Computed values

| Formula | Space group | Method | Remark | Formation energy from the elements [eV atom⁻¹] |
|---|---|---|---|---|
| Ni2Rh4WTa | P1, #1 | GAM | doubtful: it includes the strain energy of another functional's geometry | -0.27 |